First-principles data

* Ta7Ir (Im-3m): MS-B86bl atomic volume 17.1 Å³ per atom
* Hf2VS4Te2 (P3m1): r2SCAN computed bandgap energy 0.00 eV